Task: estimate the r2SCAN+rVV10 result for wurtzite AlN co-doped with Ca (8.33% of cation sites) and Hf (8.33% of cation sites) (fully relaxed, one Al40Ca4Hf4N48 SQS, uniform switching through the layered hexagonal (P6_3/mmc) structure).
Answer: mean travel of the anions relative to the cations 1.140 Å and effective charge of an anion over its travel -3.00 e

Task: estimate the r2SCAN+rVV10 result for polar orthorhombic Hf0.5Zr0.5O2 (space group 29) with cation-site Nd at 12.5% and compensating O vacancies on 3.12% of the O sublattice (zero stress, single Hf14Zr14Nd4O62 SQS, homogeneous polarization switching via Pbcm, O ions crossing the cation planes).
Answer: mean travel of the anions relative to the cations 0.764 Å and effective charge of an anion over its travel -2.01 e

Task: estimate the r2SCAN+rVV10 result for polar Pca2₁ orthorhombic HfO2 (biaxial strain -2% in the (111) film plane, domain-wall-free switching along the path that swaps polar and spacer layers).
Answer: mean travel of the anions relative to the cations 0.597 Å and effective charge of an anion over its travel -1.96 e

Q: What does r2SCAN+rVV10 give for La,Ta-codoped polar orthorhombic HfO2 (Pca2₁) with 3.12% La and 3.12% Ta on the cation sites (σ = 0, one Hf30LaTaO64 SQS supercell, coherent polarization reversal with polar/spacer layer exchange)?
A: The mean travel of the anions relative to the cations is 0.571 Å and the effective charge of an anion over its travel is -1.95 e.

Task: estimate the r2SCAN+rVV10 result for wurtzite AlN with Ca on 8.33% of the cation sites and Si on 8.33% of the cation sites ((0001) film at +1% biaxial strain, one quasi-random Al40Ca4Si4N48 cell, uniform polarization reversal through the layered hexagonal structure).
Answer: mean travel of the anions relative to the cations 1.156 Å and effective charge of an anion over its travel -3.01 e

Task: estimate the r2SCAN+rVV10 result for polar orthorhombic (Pca2_1) ZrO2, Y on 6.25% of cation sites, Si on 3.12% of cation sites, compensating O vacancies on 1.56% of O sites (zero stress, single Zr29Y2SiO63 SQS, homogeneous polarization switching via the tetragonal phase).
Answer: mean travel of the anions relative to the cations 0.451 Å and effective charge of an anion over its travel -1.99 e

Q: What does r2SCAN+rVV10 give for polar orthorhombic Hf0.5Zr0.5O2 (space group 29) with cation-site Gd at 6.25% and compensating O vacancies on 1.56% of the O sublattice ((111) film, -3% biaxial strain, Hf15Zr15Gd2O63 SQS cell, homogeneous polarization switching via the tetragonal phase)?
A: The mean travel of the anions relative to the cations is 0.554 Å and the effective charge of an anion over its travel is -1.97 e.

Q: What does r2SCAN+rVV10 give for Y,Nb-codoped polar orthorhombic HfO2 (Pca2₁) with 6.25% Y and 6.25% Nb on the cation sites (zero stress, single Hf28Y2Nb2O64 SQS, homogeneous polarization switching via Pbcm, O ions crossing the cation planes)?
A: The mean travel of the anions relative to the cations is 0.692 Å and the effective charge of an anion over its travel is -2.03 e.

Task: estimate the r2SCAN+rVV10 result for Hf0.5Zr0.5O2 doped with 12.5% Nb (cation-site basis) in the polar orthorhombic Pca2_1 phase, with 3.12% cation vacancies (cation-site basis) as charge compensation (σ = 0, one Zr14Hf13Nb4O64 SQS supercell, coherent polarization reversal with polar/spacer layer exchange).
Answer: mean travel of the anions relative to the cations 0.596 Å and effective charge of an anion over its travel -1.96 e

Q: What does r2SCAN+rVV10 give for polar orthorhombic (Pca21) Hf0.25Zr0.75O2 with uncompensated vacancies on 1.56% of the O sites (stress-free, one quasi-random Zr24Hf8O63 cell, uniform polarization reversal through the tetragonal structure)?
A: The mean travel of the anions relative to the cations is 0.594 Å and the effective charge of an anion over its travel is -1.97 e.

Task: estimate the r2SCAN+rVV10 result for O-deficient orthorhombic Pca2_1 Hf0.25Zr0.75O2 with uncompensated vacancies on 4.69% of the O sites (zero stress, single Zr24Hf8O61 SQS, homogeneous polarization switching via Pbcm, O ions crossing the cation planes).
Answer: mean travel of the anions relative to the cations 0.692 Å and effective charge of an anion over its travel -2.03 e

Task: estimate the r2SCAN+rVV10 result for wurtzite GaN co-doped with Mg (12.5% of cation sites) and Si (12.5% of cation sites) (fully relaxed, one Ga36Mg6Si6N48 SQS, uniform switching through the layered hexagonal (P6_3/mmc) structure).
Answer: mean travel of the anions relative to the cations 1.258 Å and effective charge of an anion over its travel -2.99 e

Q: What does r2SCAN+rVV10 give for polar orthorhombic (Pca21) Hf0.5Zr0.5O2 with Ti on 6.25% of the cation sites ((111) film at -1% biaxial strain, one quasi-random Hf15Zr15Ti2O64 cell, uniform polarization reversal through the tetragonal structure)?
A: The mean travel of the anions relative to the cations is 0.584 Å and the effective charge of an anion over its travel is -1.97 e.

Task: estimate the r2SCAN+rVV10 result for Lu,Nb-codoped polar orthorhombic HfO2 (Pca2₁) with 12.5% Lu and 12.5% Nb on the cation sites (σ = 0, one Hf24Lu4Nb4O64 SQS supercell, coherent polarization reversal with polar/spacer layer exchange).
Answer: mean travel of the anions relative to the cations 0.573 Å and effective charge of an anion over its travel -1.96 e

Q: What does r2SCAN+rVV10 give for polar orthorhombic Hf0.5Zr0.5O2 (space group 29) with cation-site Ca at 3.12% and compensating O vacancies on 1.56% of the O sublattice ((111) thin film, in-plane biaxial strain 0%, one Zr16Hf15CaO63 quasirandom supercell, homogeneous ferroelectric switching along the polar/spacer layer-exchange path)?
A: The mean travel of the anions relative to the cations is 0.539 Å and the effective charge of an anion over its travel is -1.96 e.

Q: What does r2SCAN+rVV10 give for polar orthorhombic ZrO2 (space group 29) with cation-site Mg at 3.12% and compensating O vacancies on 1.56% of the O sublattice ((001)-oriented film at -1% epitaxial strain, biaxial, one Zr31MgO63 special quasirandom structure, uniform switching through the Pbcm phase, oxygen ions passing through the cation planes)?
A: The mean travel of the anions relative to the cations is 0.697 Å and the effective charge of an anion over its travel is -1.97 e.

Q: What does r2SCAN+rVV10 give for polar o-ZrO2 with 6.25% of the cations replaced by C (zero stress, single Zr30C2O64 SQS, homogeneous polarization switching via the tetragonal phase) (remark: the tetragonal structure is distorted)?
A: The mean travel of the anions relative to the cations is 0.530 Å and the effective charge of an anion over its travel is -1.98 e.

Task: estimate the r2SCAN+rVV10 result for polar orthorhombic (Pca21) HfO2 with Ce on 6.25% of the cation sites ((001) film at -1% biaxial strain, one quasi-random Hf30Ce2O64 cell, uniform polarization reversal with oxygen crossing the cation planes, through Pbcm).
Answer: mean travel of the anions relative to the cations 0.706 Å and effective charge of an anion over its travel -2.02 e

Q: What does r2SCAN+rVV10 give for polar orthorhombic (Pca21) ZrO2 with Ca on 3.12% of the cation sites and compensating vacancies on 1.56% of the O sites ((001) film at 0% biaxial strain, one quasi-random Zr31CaO63 cell, uniform polarization reversal with oxygen crossing the cation planes, through Pbcm)?
A: The mean travel of the anions relative to the cations is 0.704 Å and the effective charge of an anion over its travel is -2.00 e.

Q: What does r2SCAN+rVV10 give for polar orthorhombic Hf0.5Zr0.5O2 (space group 29) with cation-site La at 6.25% and compensating O vacancies on 1.56% of the O sublattice ((111)-oriented film at +2% epitaxial strain, biaxial, one Hf15Zr15La2O63 special quasirandom structure, uniform switching through the Pbcm phase, oxygen ions passing through the cation planes)?
A: The mean travel of the anions relative to the cations is 0.750 Å and the effective charge of an anion over its travel is -2.03 e.

Task: estimate the r2SCAN+rVV10 result for polar orthorhombic ZrO2 (space group 29) with cation-site Bi at 6.25% and compensating O vacancies on 1.56% of the O sublattice (zero stress, single Zr30Bi2O63 SQS, homogeneous polarization switching via the tetragonal phase).
Answer: mean travel of the anions relative to the cations 0.518 Å and effective charge of an anion over its travel -1.96 e

Task: estimate the r2SCAN+rVV10 result for O-deficient orthorhombic Pca2_1 HfO2 with uncompensated vacancies on 3.12% of the O sites ((001) film at 0% biaxial strain, Hf32O62 cell, uniform polarization reversal with oxygen crossing the cation planes, through Pbcm).
Answer: mean travel of the anions relative to the cations 0.693 Å and effective charge of an anion over its travel -2.05 e

Task: estimate the r2SCAN+rVV10 result for wurtzite GaN with Zn on 12.5% of the cation sites and Hf on 12.5% of the cation sites (stress-free, one quasi-random Ga36Zn6Hf6N48 cell, uniform polarization reversal through the layered hexagonal structure).
Answer: mean travel of the anions relative to the cations 1.234 Å and effective charge of an anion over its travel -2.99 e

Task: estimate the r2SCAN+rVV10 result for polar orthorhombic HfO2 (space group 29) with cation-site Bi at 6.25% and compensating O vacancies on 1.56% of the O sublattice (zero stress, single Hf30Bi2O63 SQS, homogeneous polarization switching via the tetragonal phase) (remark: the tetragonal structure is distorted).
Answer: mean travel of the anions relative to the cations 0.529 Å and effective charge of an anion over its travel -1.94 e